[Co(H₂NSO₃)(H₂O)₅]⁺ in aqueous solution, octahedral, quartet, ligand bound by 1 amide N; ligand, in any protonation state: sulfamate by ωB97M-V/SMD//B3LYP-D4 with 12 explicit outer waters -> net IAO charge on the outer-sphere waters 0.41 e
[Sn(NH₃)(OH)₄(H₂O)] species in an aqueous medium, octahedral, singlet by ωB97M-V/SMD//B3LYP-D4 with 12 explicit outer waters -> net IAO charge on the outer-sphere waters -0.19 e
aqueous [RuF(OH)4(H2O)]²⁻, octahedral, doublet by ωB97M-V/SMD//B3LYP-D4 with 12 explicit outer waters -> net IAO charge on the outer-sphere waters -0.76 e
[RuF₆]²⁻ in aqueous solution, octahedral, triplet by ωB97M-V/SMD//B3LYP-D4 with 12 explicit outer waters -> net IAO charge on the outer-sphere waters -0.30 e
[Ni(C₄H₄O₅)(H₂O)₅] species in an aqueous medium, octahedral, triplet, ligand bound by 1 carboxyl O, protonated at alcohol O; ligand, in any protonation state: L-malate by ωB97M-V/SMD//B3LYP-D4 with 12 explicit outer waters -> net IAO charge on the outer-sphere waters 0.04 e
[ZrF₂(OH)₃(H₂O)]- in aqueous media, octahedral, singlet by ωB97M-V/SMD//B3LYP-D4 with 12 explicit outer waters -> net IAO charge on the outer-sphere waters -0.28 e
[VO(H₃SiO₄)(OH)₂] species in an aqueous medium, tetrahedral, singlet, ligand bound by 1 O, protonated at O ×3; ligand, in any protonation state: silicate by ωB97M-V/SMD//B3LYP-D4 with 12 explicit outer waters -> net IAO charge on the outer-sphere waters 0.33 e
[TaOF₃(OH)(H₂O)]- in aqueous media, octahedral, singlet by ωB97M-V/SMD//B3LYP-D4 with 12 explicit outer waters -> net IAO charge on the outer-sphere waters -0.16 e
Al(NO₃)(H₂O)₅²⁺ (aq), octahedral, singlet, ligand bound by 1 O; ligand, in any protonation state: nitrate by ωB97M-V/SMD//B3LYP-D4 with 12 explicit outer waters -> net IAO charge on the outer-sphere waters 0.83 e
[As(C₂H₄NO₂)(OH)₅]- in aqueous media, octahedral, singlet, ligand bound by 1 amine N; ligand, in any protonation state: glycinate by ωB97M-V/SMD//B3LYP-D4 with 12 explicit outer waters -> net IAO charge on the outer-sphere waters -0.29 e
[As(H₃SiO₄)(OH)₂] species in an aqueous medium, trigonal pyramidal, singlet, ligand bound by 1 O, protonated at O ×3; ligand, in any protonation state: silicate by ωB97M-V/SMD//B3LYP-D4 with 12 explicit outer waters -> net IAO charge on the outer-sphere waters 0.17 e
Hf(C₂H₆O₇P₂)(H₂O)₆²⁺ (aq), square antiprismatic, singlet, ligand bound by 2 phosphoryl O, protonated at alcohol O and phosphoryl O ×2; ligand, in any protonation state: 1-hydroxyethane-1,1-diphosphonate by ωB97M-V/SMD//B3LYP-D4 with 12 explicit outer waters -> net IAO charge on the outer-sphere waters 0.80 e
[Ge(H₂SiO₄)(OH)₄]²⁻ in aqueous solution, trigonal bipyramidal, singlet, ligand bound by 1 O, protonated at O ×2; ligand, in any protonation state: silicate by ωB97M-V/SMD//B3LYP-D4 with 12 explicit outer waters -> net IAO charge on the outer-sphere waters -0.47 e
[Au(C₃H₃O₄)(OH)]- in aqueous media, linear, singlet, ligand bound by 1 carboxyl O, protonated at carboxyl O; ligand, in any protonation state: malonate by ωB97M-V/SMD//B3LYP-D4 with 12 explicit outer waters -> net IAO charge on the outer-sphere waters -0.32 e
[Cu(NH₃)₄]⁺ in aqueous solution, tetrahedral, singlet by ωB97M-V/SMD//B3LYP-D4 with 12 explicit outer waters -> net IAO charge on the outer-sphere waters 0.01 e
[TiF₇]3− in water, pentagonal bipyramidal, singlet by ωB97M-V/SMD//B3LYP-D4 with 12 explicit outer waters (remark: a species often fell apart among outer waters) -> net IAO charge on the outer-sphere waters -0.69 e